{"compound": "GeSi3", "space_group": "Pmn2_1, #31", "system": "neutral missing germanium atom, 32-atom supercell, Si-rich conditions", "method": "PBEsol", "formation energy [eV]": 3.5}
{"compound": "SrMg2Sb2", "space_group": "P-3m1, #164", "system": "neutral antimony-on-magnesium antisite, supercell size: 30 atoms, reference: pure elements", "method": "PBE", "remark": "doubtful", "formation energy [eV]": 2.3}
{"compound": "Au (gold)", "space_group": "I4/mmm, #139", "system": "neutral interstitial carbon atom, biaxially strained by +1.6% in the (001) plane, supercell of 27 atoms, pure-element chemical potentials", "method": "PET-MAD-S 1.6 (machine-learned potential)", "formation energy [eV]": 4.4}
{"compound": "In2GaAs3", "space_group": "I-4m2, #119", "system": "neutral missing arsenic atom (next to 2 Ga and 2 In), supercell size: 30 atoms, reference: pure elements", "method": "PBE+D3(BJ)", "remark": "doubtful: it includes the strain energy of another functional's geometry", "formation energy [eV]": 2.2}
{"compound": "Ti4InAlC2", "space_group": "P-6m2, #187", "system": "neutral missing titanium atom (site 2 of 2), supercell size: 32 atoms, reference: pure elements", "method": "PBE", "formation energy [eV]": 5.0}
{"compound": "Ge3Si3N8", "space_group": "C2", "system": "neutral N vacancy (site 3 of 4), 28-atom cell, from the pure elements", "method": "TPSS", "remark": "doubtful: it includes the strain energy of another functional's geometry", "formation energy [eV]": 4.2}
{"compound": "Ge5SiN8", "space_group": "I-4, #82", "system": "neutral missing germanium atom (site 1 of 2), supercell size: 28 atoms, reference: pure elements", "method": "AM05", "remark": "doubtful: it includes the strain energy of another functional's geometry", "formation energy [eV]": 7.7}
{"compound": "AuSn4", "space_group": "C2/c, #15", "system": "neutral interstitial hydrogen atom, supercell size: 30 atoms, reference: pure elements", "method": "PBE", "remark": "doubtful: it includes the strain energy of another functional's geometry", "formation energy [eV]": 0.9}
{"compound": "cubic Laves phase HfZn2", "system": "neutral interstitial boron atom, 24-atom supercell, Hf-rich conditions", "method": "PET-OMat-S (machine-learned potential)", "formation energy [eV]": 1.4}
{"compound": "KCu3O2", "space_group": "R-3m, #166", "system": "neutral missing oxygen atom, supercell size: 24 atoms, reference: pure elements", "method": "PBE+D4", "remark": "doubtful: it includes the strain energy of another functional's geometry", "formation energy [eV]": 2.8}
{"compound": "GeSi5N8", "space_group": "Pm, #6", "system": "neutral germanium self-interstitial, supercell size: 28 atoms, reference: pure elements", "method": "LDA", "remark": "doubtful: it includes the strain energy of another functional's geometry", "formation energy [eV]": 4.9}
{"compound": "Ru3Ga4", "space_group": "P-1, #2", "system": "neutral missing ruthenium atom (10-fold site), 35-atom supercell, Ga-rich conditions", "method": "PBEsol", "formation energy [eV]": 0.8}
{"compound": "BaSrTiSnO6", "space_group": "Pmm2, #25", "system": "neutral missing oxygen atom (next to 1 Ti), supercell size: 30 atoms, reference: pure elements", "method": "r2SCAN", "remark": "doubtful: it includes the strain energy of another functional's geometry", "formation energy [eV]": 6.3}
{"compound": "GaAlO3", "space_group": "R3c", "system": "neutral Ga-on-Al antisite, 40-atom cell, from the pure elements", "method": "LDA", "remark": "doubtful: it includes the strain energy of another functional's geometry", "formation energy [eV]": 3.2}
{"compound": "LaIn2N3", "space_group": "P-3m1, #164", "system": "neutral nitrogen self-interstitial, supercell size: 24 atoms, reference: pure elements", "method": "LDA", "remark": "doubtful: it includes the strain energy of another functional's geometry", "formation energy [eV]": 1.7}
{"compound": "MnS (manganese sulfide)", "space_group": "R-3m, #166", "system": "neutral interstitial oxygen atom, 28-atom supercell, S-rich conditions", "method": "PBEsol", "formation energy [eV]": -0.9}
{"compound": "BaSrTi2O6 (BST50)", "space_group": "R3m, #160", "system": "neutral barium self-interstitial, supercell size: 30 atoms, reference: pure elements", "method": "PBEsol", "remark": "doubtful: it includes the strain energy of another functional's geometry", "formation energy [eV]": 5.0}
{"compound": "GeSi15", "space_group": "P3m1, #156", "system": "neutral silicon self-interstitial, 48-atom supercell, Ge-rich conditions", "method": "r2SCAN", "remark": "doubtful: it includes the strain energy of another functional's geometry", "formation energy [eV]": 4.2}
{"compound": "Hf2GeSiO8", "space_group": "I-4, #82", "system": "neutral oxygen self-interstitial, supercell size: 24 atoms, reference: pure elements", "method": "LDA", "remark": "doubtful: it includes the strain energy of another functional's geometry", "formation energy [eV]": 1.4}
{"compound": "Al2Cu", "space_group": "C2/m, #12", "system": "neutral copper-on-aluminum antisite (next to 6 Al and 6 Cu), 36-atom supercell, Al-rich conditions", "method": "MACE-MPA-0 (machine-learned potential)", "formation energy [eV]": 0.0}
{"compound": "HfZrGeTiO8", "space_group": "I-4, #82", "system": "neutral missing germanium atom, supercell size: 60 atoms, reference: pure elements", "method": "PBE", "remark": "doubtful: it includes the strain energy of another functional's geometry", "formation energy [eV]": 10.4}
{"compound": "AlSb (aluminum antimonide)", "system": "neutral aluminum-on-antimony antisite in a sheet, 36-atom supercell, Al-rich conditions", "method": "PET-OMAD-S (machine-learned potential)", "formation energy [eV]": 0.8}
{"compound": "ZnGaPS", "space_group": "R3m, #160", "system": "neutral phosphorus-on-sulfur antisite, supercell size: 28 atoms, reference: pure elements", "method": "PET-OMat-S (machine-learned potential)", "formation energy [eV]": 1.5}
{"compound": "Si2CGe", "space_group": "P3m1, #156", "system": "neutral carbon self-interstitial, supercell size: 32 atoms, reference: pure elements", "method": "BLYP", "remark": "doubtful: it includes the strain energy of another functional's geometry", "formation energy [eV]": 2.0}
{"compound": "LiBC5", "space_group": "Amm2, #38", "system": "neutral missing carbon atom (site 3 of 3), supercell size: 28 atoms, reference: pure elements", "method": "PET-OMat-S (machine-learned potential)", "formation energy [eV]": 5.2}
{"compound": "TaSiC2", "space_group": "R3m, #160", "system": "neutral missing carbon atom (next to 3 Si and 1 Ta), supercell size: 28 atoms, reference: pure elements", "method": "SevenNet-l3i5 (machine-learned potential)", "formation energy [eV]": 1.8}
{"compound": "Hf2ZrTiO8", "space_group": "I-4, #82", "system": "neutral missing titanium atom, supercell size: 48 atoms, reference: pure elements", "method": "PW91", "remark": "doubtful: it includes the strain energy of another functional's geometry", "formation energy [eV]": 14.9}
{"compound": "2H-WS2", "space_group": "P63/mmc", "system": "neutral S vacancy, 24-atom cell, S-rich", "method": "PET-OMat-S+D3(BJ) (machine-learned potential)", "formation energy [eV]": 3.6}
{"compound": "AlCl3 (aluminum chloride)", "space_group": "C2/m, #12", "system": "neutral interstitial oxygen atom, biaxially strained by -1.5% in the (001) plane, supercell of 32 atoms, aluminum-rich", "method": "PBE+D3(BJ)", "formation energy [eV]": 0.0}
{"compound": "ilmenite-type zinc metagermanate", "system": "neutral interstitial fluorine atom, supercell size: 40 atoms, reference: pure elements", "method": "PBE", "remark": "doubtful: it includes the strain energy of another functional's geometry", "formation energy [eV]": 2.2}
{"compound": "SnGe15", "space_group": "P3m1, #156", "system": "neutral missing germanium atom (site 6 of 15), 48-atom supercell, Sn-rich conditions", "method": "LAK", "remark": "doubtful: it includes the strain energy of another functional's geometry", "formation energy [eV]": 2.6}
{"compound": "TiCuAl", "space_group": "P3m1, #156", "system": "neutral missing titanium atom, supercell size: 27 atoms, reference: pure elements", "method": "LDA", "remark": "doubtful: it includes the strain energy of another functional's geometry", "formation energy [eV]": 2.2}